Calculated properties

Task: estimate the HSE12s result for the (11-20) face of Co<sub>3</sub>Zn (P-6m2, No. 187) (7.5 Å film) (remark: doubtful: it includes the strain energy of another functional's geometry).
Answer: E<sub>surf</sub> 0.92 J/m²

Q: What does LDA give for CaMg<sub>6</sub>VO<sub>8</sub> (P4/mmm, No. 123) (remark: doubtful: the moment doesn't fit the electron count, so bands are partly filled on this k-mesh)?
A: The max. atomic spin moment m<sub>s</sub> is 2.911 Bohr magnetons.

Q: What does PBEsol give for MgIr2Zn6 (R-3m) (remark: without LO-TO splitting)?
A: The top zone-centre optical mode is 375 1/cm.

Q: What does HSE06 give for Li2BaAsP (Fmm2)?
A: The calculated electronic band gap is 0.85 eV.